Simulation summary

- Ba2IrPd3Sn4 in P-4m2: r2SCAN shear modulus 19.1 GPa, modulus of elasticity in tension 53.1 GPa, Poisson's ratio (μ) 0.39, crystallographic density Dx 8.65 g cm⁻³, bulk modulus of elasticity 78.1 GPa, universal anisotropic index 0.86
- monoclinic Sr2Pt2Sb (strontium platinum antimonide) in C2/c: r²SCAN+rVV10 shear modulus 33.8 GPa, modulus of elasticity in tension 88.4 GPa, Poisson's ratio (μ) 0.31, crystallographic density Dx 9.36 g cm⁻³, bulk modulus of elasticity 76.3 GPa, universal anisotropic index 0.13
- Hf3PdAu2Al3 in P-62m: r2SCAN shear modulus 77.5 GPa, modulus of elasticity in tension 200 GPa, Poisson's ratio (μ) 0.29, crystallographic density Dx 11.6 g cm⁻³, bulk modulus of elasticity 156 GPa, universal anisotropic index 0.25
- hexagonal Pd6ZnSb2 (palladium zinc antimonide) in P-62m: r2SCAN shear modulus 29.1 GPa, modulus of elasticity in tension 81.7 GPa, Poisson's ratio (μ) 0.40, crystallographic density Dx 10.6 g cm⁻³, bulk modulus of elasticity 125 GPa, universal anisotropic index 5.9
- tetragonal Sr-La-In compound Sr4LaIn5 in P4/mmm: r2SCAN shear modulus 20.7 GPa, modulus of elasticity in tension 51.7 GPa, Poisson's ratio (μ) 0.25, crystallographic density Dx 5.37 g cm⁻³, bulk modulus of elasticity 33.8 GPa, universal anisotropic index 1.8
- Y11Al2Ge8 in I4/mmm: r2SCAN shear modulus 44.8 GPa, modulus of elasticity in tension 112 GPa, Poisson's ratio (μ) 0.25, crystallographic density Dx 5.41 g cm⁻³, bulk modulus of elasticity 76.0 GPa, universal anisotropic index 0.17
- tetragonal Cs2NiF5 (cesium nickel fluoride) in P4/mmm: r²SCAN+U shear modulus 15.1 GPa, modulus of elasticity in tension 38.1 GPa, Poisson's ratio (μ) 0.26, crystallographic density Dx 4.17 g cm⁻³, bulk modulus of elasticity 24.5 GPa, universal anisotropic index 1.1
- Al4C2SeS in I-4: r2SCAN shear modulus 71.3 GPa, modulus of elasticity in tension 177 GPa, Poisson's ratio (μ) 0.24, crystallographic density Dx 3.19 g cm⁻³, bulk modulus of elasticity 115 GPa, universal anisotropic index 0.69